V3Cr3Ga2 (R32) | DFT (r2SCAN) | electrons per atom (filled shells, Ga 4p): 2.7 | band centre from the Fermi level (filled shells, Ga 4p): -3.08 eV
Ag₂SnTeO₆ (C2/m, monoclinic) | DFT (r2SCAN) | electrons per atom (filled shells, Te 5s): 0.7 | band centre from the valence band top (filled shells, Te 5s): -10.75 eV | electrons per atom (filled shells, Te 5p): 1.3 | band centre from the valence band top (filled shells, Te 5p): -6.69 eV | electrons per atom (filled shells, O 2p): 5.1 | band centre from the valence band top (filled shells, O 2p): -3.52 eV
Ba8Bi3SbBr4 (R-3m) | r2SCAN+rVV10 | electrons per atom (filled shells, Sb 5s): 1.8 | band centre from the valence band top (filled shells, Sb 5s): -7.45 eV | electrons per atom (filled shells, Sb 5p): 5.0 | band centre from the valence band top (filled shells, Sb 5p): -0.63 eV | electrons per atom (filled shells, Br 4p): 5.8 | band centre from the valence band top (filled shells, Br 4p): -4.46 eV
BaCa₂CdS₄ (Cmcm, orthorhombic) | r2SCAN+rVV10 | electrons per atom (filled shells, Ba 5p): 6.0 | band centre from the valence band top (filled shells, Ba 5p): -12.14 eV | electrons per atom (filled shells, Cd 4d): 10 | band centre from the valence band top (filled shells, Cd 4d): -8.00 eV | electrons per atom (filled shells, S 3p): 5.4 | band centre from the valence band top (filled shells, S 3p): -1.53 eV
ThV₂O₇·2H₂O (P1̄, triclinic) | DFT (r2SCAN) | electrons per atom (filled shells, O 2p): 4.8 | band centre from the valence band top (filled shells, O 2p): -2.10 eV | electrons per atom (filled shells, H 1s): 0.3 | band centre from the valence band top (filled shells, H 1s): -6.51 eV
ScTiGe (P4/nmm, tetragonal) | DFT (r2SCAN) | electrons per atom (filled shells, Ge 4p): 3.5 | band centre from the Fermi level (filled shells, Ge 4p): -2.64 eV
HfZrPd₂Cu₂In₂ (P4̄m2, tetragonal) | DFT (r2SCAN) | electrons per atom (filled shells, Hf 5d): 3.1 | band centre from the Fermi level (filled shells, Hf 5d): -2.58 eV | electrons per atom (filled shells, Zr 4d): 3.1 | band centre from the Fermi level (filled shells, Zr 4d): -2.33 eV | electrons per atom (filled shells, Pd 4d): 9.2 | band centre from the Fermi level (filled shells, Pd 4d): -3.63 eV
Zr₆RhN (P1̄, triclinic) | DFT (r2SCAN) | electrons per atom (filled shells, Zr 4d): 2.9 | band centre from the Fermi level (filled shells, Zr 4d): -1.83 eV | electrons per atom (filled shells, Rh 4d): 8.3 | band centre from the Fermi level (filled shells, Rh 4d): -3.17 eV | electrons per atom (filled shells, N 2p): 4.1 | band centre from the Fermi level (filled shells, N 2p): -4.99 eV
K₂TeI₄Cl₂ (C2/m, monoclinic) | r2SCAN+rVV10 | electrons per atom (filled shells, K 3p): 6.0 | band centre from the valence band top (filled shells, K 3p): -13.10 eV | electrons per atom (filled shells, Te 5s): 2.0 | band centre from the valence band top (filled shells, Te 5s): -11.06 eV | electrons per atom (filled shells, Te 5p): 3.0 | electrons per atom (filled shells, I 5p): 5.4
ScInSn2Cl8 (P-1) | r2SCAN+rVV10 | electrons per atom (filled shells, Sc 3d): 1.5 | electrons per atom (filled shells, In 5s): 2.0 | band centre from the valence band top (filled shells, In 5s): -1.81 eV | electrons per atom (filled shells, In 5p): 0.7 | electrons per atom (filled shells, Sn 5s): 1.9 | band centre from the valence band top (filled shells, Sn 5s): -4.80 eV
MnPd₅Au₂ (Pbam, orthorhombic) | DFT (r2SCAN) | electrons per atom (filled shells, Mn 3d): 5.4 | band centre from the Fermi level (filled shells, Mn 3d): -3.01 eV | electrons per atom (filled shells, Pd 4d): 9.4 | band centre from the Fermi level (filled shells, Pd 4d): -2.29 eV | electrons per atom (filled shells, Au 5d): 9.7 | band centre from the Fermi level (filled shells, Au 5d): -4.25 eV
YNiGa₂Al₄ (P4/mmm, tetragonal) | DFT (r2SCAN) | electrons per atom (filled shells, Ga 4p): 2.5 | band centre from the Fermi level (filled shells, Ga 4p): -3.55 eV | electrons per atom (filled shells, Al 3p): 2.1 | band centre from the Fermi level (filled shells, Al 3p): -4.06 eV